Calculated properties

With binary-encounter-Bethe (BEB) theory on Hartree-Fock orbitals with an ωB97M-V threshold, we obtain for gaseous NO3 (name: the neutral radical of the nitrato ligand) (remark: not checked against measurements; its ionization threshold is unsure) a total electron-impact ionization cross section at 15 eV of 0.103 Å².

With harmonic transition-state theory on rev-vdW-DF2, we obtain for the reaction AlH3(N(CH3)3)* → AlH2(N(CH3)3)* + H* on Al/Ni-terminated NiAl(110) precovered with 2.4 dmap per nm² (1.64 nm² cell, dmap: 1-dimethylamino-2-propoxide) (remark: this method missed its lab check on clean surfaces' barriers; the layer has a lower arrangement that the search missed; any barrier to entering the layer is left out; may be too fast, as any rise to the separated fragments isn't counted) a log10 of the reaction probability per collision from the gas (300 °C, if the layer doesn't block it) of 0.0.

Calculations on the reaction H(g) + CH3* → CH2* + H2(g) (abstraction by a radical) at a surface Si atom on otherwise H-terminated 3C-SiC(001)-(2×1) surface (a neighbouring Si bears H, 1.52 nm² cell) with transition-state theory on HSE06-D3(BJ)//r2SCAN+rVV10 (remark: r2SCAN+rVV10 missed its lab check on barriers; a lower path may exist) yield a log10 of the rate of crossing the barrier in s⁻¹ (from the gas at 1 Torr, per free site, 1100 °C) of 4.6, a log10 of the rate of crossing the barrier in s⁻¹ (from the gas at 1 Torr, per free site, 1350 °C) of 4.8 and a log10 of the rate of crossing the barrier in s⁻¹ (from the gas at 1 Torr, per free site, 1600 °C) of 4.9.

With r2SCAN+rVV10, we obtain for a Si atom (in H8NSi3; bonded to 2 H and N, and to N of the surface) of the adsorbed product of the step N-H* + SiH3(NSi2H6) → N-SiH2(NSi2H6)* + H2 on NH2/NH-terminated β-Si3N4(0001) with 6.0 NH2 nm⁻² and 6.0 NH nm⁻² (coverage 0.67 per nm²) (remark: the product may have lower forms) a bond length Si-H of 1.49 Å, a bond length Si-N of 1.75 Å, a bond length Si-N (to the surface) of 1.70 Å and a height above the adsorbate-free surface's top heavy atom of 1.6 Å.

Calculations on the etch step *RuO3 + *Cl → RuO3Cl(g) (the Ru is an adatom, and takes Cl from the terrace) on Cl-covered Ru(10-10) (1.1 Cl atoms per nm² on the terrace) (0.92 nm² cell) with rev-vdW-DF2//r2SCAN+rVV10 (remark: not checked against measurements; its electronic state is in doubt; r2SCAN+rVV10's magnetism here may be an artefact; the saddle may be that of another motion) yield an activation barrier of 0.52 eV and a reverse barrier (from the adsorbed products) of 0.38 eV.

Calculations on a vanadium-for-La substitution in A-lanthanum oxide (net spin 2 μB at charge 0 and 3 μB at charge -1) with DD-r2SCAN + one-dimensional multiphonon theory with HSE06 coupling (remark: one vibration describes it poorly; from an extrapolated curve; other routes probably dominate; such values missed their lab check badly, and real capture can be far faster) yield a direct multiphonon capture cross-section at 300 K (electron capture at charge 0) of 1.6e-17 cm².

With r2SCAN+rVV10, we obtain for octafluorocyclobutane adsorbed on bare TiN(111), ending in Ti (coverage 1.08 per nm², reacted: split into 6 × F (on Ti) and C4F2 (on Ti), 6 C-F and 1 C-C bonds opened) (remark: this method missed its lab check; the slab's magnetism is unchecked; the slab's magnetism is probably much exaggerated; other products may be lower) a reactive adsorption energy from the gas (negative if exothermic) of -22.90 eV.

Calculations on the band of the rock of CH2 bonded to C and Zn (mixed with the motion of the slab's own bonds; one mode per cell) at the reacting site after the step O-SiMe3* + ZnEt2 → O-ZnEt* + SiMe3Et (earlier: SiMe3(NMe2) binds at O-H and loses NMe2 as HNMe2) on OH-terminated α-cristobalite SiO2(101) with 4.9 single Si-OH groups per nm² (1.6 nm² cell) with rev-vdW-DF2 (remark: not checked against measurements; the product may have lower forms; less sure, as it couples to atoms that were held) yield an infrared intensity (per cell, field normal to the surface) of 2.9 km/mol.